{"compound": "tetragonal CsK₂CdBr₅", "space_group": "I4/mcm, #140", "method": "r2SCAN+rVV10 shifted to the HSE06 gap", "static refractive index n(0)": 1.75, "ε_∞": 3.05, "refractive index at a wavelength of 589 nm": 1.78, "long-wavelength refractive-index anisotropy": 0.026, "double refraction for 589 nm light": 0.029, "Abbe number (ν_d)": 31}
{"compound": "monoclinic (ClF₂)(AsF₆)", "space_group": "C2/c, #15", "method": "r2SCAN+rVV10", "B_0 [GPa]": 14}